First-principles data

Compound, System, Functional, Remark, log10 of the forward rate constant in s⁻¹ at 200 °C, log10 of the forward rate constant in s⁻¹ at 300 °C, log10 of the forward rate constant in s⁻¹ at 400 °C
the reaction Ir(CH2CHCHCH2)(Cp)* → Ir(Cp)* + CH2CHCHCH2* on Ir(111) precovered with 5.6 NH per nm², 1.61 nm² cell, harmonic transition-state theory on r²SCAN+rVV10//rev-vdW-DF2, "the same calculation in rev-vdW-DF2 missed its lab check on clean surfaces' barriers; the layer rearranges into a lower form than its reference; the layer has a lower arrangement that the search missed; counts from the reactant's rearranged layer; the top may be too high, as its layer is in a higher form than the reactant's; the search may have missed a lower arrangement of the layer; DFT didn't follow the whole path; may be too fast, as any rise to the separated fragments isn't counted", -11.2, -6.8, -3.8